First-principles data

A Ti substitutional on Al (site 1 of 2) in D022 tantalum trialuminide (sublattice concentration 1/27) was studied in r2SCAN-L, where its average DOS within approximately ±0.4 eV of the Fermi level equals 0.238 states/eV per atom.